{"formula": "α-Al2O3", "sg": "R-3c", "case": "H–Ga defect pair (H_i–Ga_Al), charge state -1", "xc": "r2SCAN", "QTAIM charge of a single Al atom 3.7 Å away from the defect centre [e]": 2.52, "QTAIM charge of a single O atom 4.2 Å away from the defect centre [e]": -1.68}